At the v2-sregTM level, hcp Ag (P6₃/mmc, #194) shows a DOS near E_F (about ±0.2 eV) of 0.283 states/eV per atom and an avg. Fermi velocity v_F of 13.40 10⁵ m/s.

According to SOGGA, SrLaSi₂ (Pmc2₁, #26) has a DOS near E_F (about ±0.2 eV) of 0.787 states/eV per atom.

According to r2SCAN, Ti2ZrVGe2 (P-4m2) (-1.5% biaxial strain in the (001) plane, other dimensions held) has a DOS near E_F (about ±0.2 eV) of 0.828 states/eV per atom.

According to PBEsol, Ga4PAsSb2 (R3m) (at 4.5 GPa) has a DOS near E_F (about ±0.2 eV) of 0.030 states/eV per atom.

According to r2SCAN, beta-W (+1.5% biaxial (001) strain at constant perpendicular cell length) has a DOS near E_F (about ±0.2 eV) of 0.297 states/eV per atom, a ΔE vs. the undeformed cell of 17.18 meV per atom and a direction-averaged in-plane stress σ_ip (positive for tension) of 10.91 GPa.

According to TM, Hf₂Pt₂ZnHg (C2/m, #12) (+1.6% (001) biaxial strain) has a DOS near E_F (about ±0.2 eV) of 0.377 states/eV per atom, a ΔE vs. the undeformed cell of 7.378 meV per atom and a direction-averaged in-plane stress σ_ip (positive for tension) of 4.130 GPa.

At the PBEsol level, Ta₃Mo (Cmcm, #63) (lattice parameters set to V₃Mo values) shows a DOS near E_F (about ±0.2 eV) of 0.704 states/eV per atom.

At the r2SCAN level, ZrOsSi (P-62m) shows a DOS near E_F (about ±0.2 eV) of 0.437 states/eV per atom.

Experimentally, TiAl3 (I4/mmm) has a shear modulus of 93 GPa (tI8, polycrystal, average of single-crystal constants), a Young's modulus of 215.7 GPa (tI8, polycrystal, average of single-crystal constants), a C11 of 217.7 GPa (tetragonal, single crystal) and a C12 of 57.7 GPa (tetragonal, single crystal). At the PBEsol level, D022 TiAl₃ shows a DOS near E_F (about ±0.2 eV) of 0.440 states/eV per atom, an avg. Fermi velocity v_F of 4.593 10⁵ m/s, a VRH shear modulus G of 92.08 GPa, a Hill-averaged Young's modulus of 216.6 GPa, a single-crystal elastic constant C11 of 201.7 GPa and a single-crystal elastic constant C12 of 89.20 GPa.

At the r2SCAN level, PtIr₂Cu (P4/mmm, #123) (remark: doubtful) shows a DOS near E_F (about ±0.2 eV) of 1.159 states/eV per atom and an avg. Fermi velocity v_F of 3.669 10⁵ m/s.

According to r2SCAN+rVV10+SOC, FeNi₂Te₄ (C2/m, #12) (at p = 10 GPa) has a DOS near E_F (about ±0.2 eV) of 0.681 states/eV per atom.

According to rev-vdW-DF2, Heusler ZrRu₂Sn has a DOS near E_F (about ±0.2 eV) of 0.120 states/eV per atom.

At the SOGGA level, Ti₂NbN₃ (I4/mmm, #139) shows a DOS near E_F (about ±0.2 eV) of 0.414 states/eV per atom.

At the HSE12 level, phi-AgIn₂ (I4/mcm, #140) shows a DOS near E_F (about ±0.2 eV) of 0.304 states/eV per atom.

According to LDA, SnPtGe (F4̄3m, #216) has a DOS near E_F (about ±0.2 eV) of 0.403 states/eV per atom, an avg. Fermi velocity v_F of 7.778 10⁵ m/s, a VRH shear modulus G of 17.51 GPa, a Hill-averaged Young's modulus of 50.18 GPa, a single-crystal elastic constant C11 of 157.9 GPa and a single-crystal elastic constant C12 of 107.5 GPa.

According to r2SCAN+rVV10, W₂Cr₃Si (Amm2, #38) has a DOS near E_F (about ±0.2 eV) of 0.614 states/eV per atom.